Crystal & Symmetry & System & Method & Lattice constant a [Å] & Mean distance from the doped site to its 4 nearest neighbours [Å] & Change in volume per atom [%] \\
\hline
MoNiSi & F-43m, #216 & Ge dopant on a Si site, on 1 of 8 sublattice sites & PBE & 5.616 & 2.470 & 0.630 \\